* TaCu (P4/mmm): hybrid DFT (HSE06) near-Fermi-level density of states (DOS, window half-width ≈ 0.2 eV) 0.744 states/eV per atom, mean Fermi velocity ⟨vF⟩ 5.354 10⁵ m/s